the gold tin bismuth antimonide Au4SnBi2Sb [I4/mmm] was studied in r2SCAN+rVV10, where its wavelength (dip in reflectance) equals 580 nm and its reflectance (dip in reflectance) equals 79 %.
cubic Na3Bi was studied in r2SCAN+rVV10, where its gap slope with pressure equals 141 meV/GPa, its theoretical gap slope with log volume equals -3.10 eV, its theoretical least direct gap slope with log volume equals -3.10 eV and its hydrostatic bulk modulus equals 22.0 GPa.